1. tungsten hemicarbide (W2C) (space group No. 162), interstitial nitrogen (N_i), N takes a site of C and pushes that atom out, under 1 bar of N2, if no compound forms: DFT-r2SCAN (remark: not checked against measurements; the lowest interstitial has a host atom off its site, which may take a high barrier to reach; in the undisturbed crystal it would dissolve less, bind to vacancies more strongly and perhaps move faster) base-10 logarithm of the solid solubility of nitrogen at 100 °C in atoms per matrix atom -17.4, base-10 logarithm of the solid solubility of nitrogen at 400 °C in atoms per matrix atom -11.6, base-10 logarithm of the solid solubility of nitrogen at 800 °C in atoms per matrix atom -8.8
2. Ti2AlC (space group P63/mmc), interstitial N, under 1 bar of N2, if no compound forms: PBEsol on rescaled r2SCAN geometries (remark: not checked against measurements; beyond the dilute limit, so only a formal value) base-10 logarithm of the solid solubility of nitrogen at 100 °C in atoms per matrix atom 14.1, base-10 logarithm of the solid solubility of nitrogen at 400 °C in atoms per matrix atom 5.5, base-10 logarithm of the solid solubility of nitrogen at 800 °C in atoms per matrix atom 1.7